{"formula": "LaZn11", "sg": "I41/amd", "lab value": "density 7.27 g/cm³ (BaCd11 type, X-ray density, X-ray powder diffraction)", "xc": "revTPSS", "mass density [g cm⁻³]": 7.75, "DOS at the Fermi level [per eV per atom]": 0.25}